formula	symmetry	case	method	remark	result
alpha-Al$_{2}$O$_{3}$	R-3c	($\mathrm{Cl_{O}}$ + $\mathrm{Mg_{Al}}$) complex, charge +1, spin 1/2, about C1 symmetry, nucleus: O with 3 Al at 1.85 to 1.96 Å and 1 Mg at 2.22 Å, 2.65 Å from the atom with the most spin	DD-PBE0 on HSE06 geometries	this charge is never the stable one	isotropic hyperfine interaction with the oxygen-17 nucleus -4.86 MHz; uniaxial hyperfine constant b of the oxygen-17 nucleus (A∥ = a + 2b) -4.78 MHz; C$_{Q}$(¹⁷O) 2.94 MHz; ∫(ρ↑ − ρ↓) dV over the atom's Voronoi cell 0.025 electrons
monoclinic ZrO$_{2}$	-	$\mathrm{Ni_{Zr}}$, charge -1, spin 1/2, about C1 symmetry, nucleus: O with 1 Ni at 1.86 Å and 2 Zr at 2.07 to 2.08 Å, 1.86 Å from the atom with the most spin	r²SCAN on HSE06 geometries	in a test radical the isotropic part was over 25% off the all-electron value	isotropic hyperfine interaction with the oxygen-17 nucleus -6.69 MHz; uniaxial hyperfine constant b of the oxygen-17 nucleus (A∥ = a + 2b) 4.51 MHz
monoclinic HfO$_{2}$	-	($\mathrm{Si_{Hf}}$ + $\mathrm{W_{Hf}}$) complex, charge +1, spin 1/2, about C1 symmetry, nucleus: O with 1 W at 2.00 Å and 2 Hf at 2.07 to 2.15 Å, 2.0 Å from the atom with the most spin	HSE06	-	isotropic hyperfine interaction with the oxygen-17 nucleus 1.46 MHz; uniaxial hyperfine constant b of the oxygen-17 nucleus (A∥ = a + 2b) -5.62 MHz; C$_{Q}$(¹⁷O) -3.12 MHz; quadrupole asymmetry parameter 0.53; ∫(ρ↑ − ρ↓) dV over the atom's Voronoi cell 0.041 electrons; N$_{p}$↑ − N$_{p}$↓ in the atom's PAW sphere 0.012 electrons
HfZrO4	Pc	Sb on Hf's site, polar orthorhombic phase, Hf and Zr in alternate (001) planes, charge 0, spin 1/2, about C1 symmetry, nucleus: O with 1 Hf at 2.06 Å and 2 Zr at 2.06 to 2.18 Å, 2.59 Å from the atom with the most spin	HSE06	this charge is never the stable one	isotropic hyperfine interaction with the oxygen-17 nucleus -32.6 MHz; uniaxial hyperfine constant b of the oxygen-17 nucleus (A∥ = a + 2b) -5.39 MHz; C$_{Q}$(¹⁷O) -1.28 MHz; quadrupole asymmetry parameter 0.43; ∫(ρ↑ − ρ↓) dV over the atom's Voronoi cell 0.046 electrons; s-projected spin magnetization within the atom's PAW sphere 0.004 electrons
MgO	-	$\mathrm{Zn_{Mg}}$, charge +1, spin 1/2, about D2h symmetry, nucleus: O with 6 Mg at 2.08 to 2.12 Å, 3.0 Å from the atom with the most spin, mean of 4 alike	PBEsol on HSE06 geometries	not a gapped ground state in this method	isotropic hyperfine interaction with the oxygen-17 nucleus -0.42 MHz; uniaxial hyperfine constant b of the oxygen-17 nucleus (A∥ = a + 2b) -1.97 MHz; C$_{Q}$(¹⁷O) -0.31 MHz; ∫(ρ↑ − ρ↓) dV over the atom's Voronoi cell 0.014 electrons
beta-Ga$_{2}$O$_{3}$	C2/m	($\mathrm{Fe_{Ga}}$ + $\mathrm{Li_{Ga}}$) complex, charge +1, spin 3, on the Ga site with 4 O at a mean 1.84 Å and the Ga site with 6 O at a mean 2.00 Å, about C1 symmetry, nucleus: O with 2 Ga at 1.89 to 2.01 Å and 1 Li at 1.92 Å, 3.54 Å from the atom with the most spin	HSE06	-	isotropic hyperfine interaction with the oxygen-17 nucleus -10.3 MHz; uniaxial hyperfine constant b of the oxygen-17 nucleus (A∥ = a + 2b) -20.7 MHz; C$_{Q}$(¹⁷O) -12.1 MHz; quadrupole asymmetry parameter 0.53; ∫(ρ↑ − ρ↓) dV over the atom's Voronoi cell 0.809 electrons; s-projected spin magnetization within the atom's PAW sphere 0.014 electrons